DFT results

With the RPA on formation and cohesion (on PBE's orbitals), we obtain for PdH (space group Fm-3m) a formation energy E_f at the RPA level of 0.00 eV/atom and an atomisation energy per atom within the random phase approximation (RPA) of 2.95 eV/atom. Experiment gives it a cohesive energy of 3.29 eV per atom.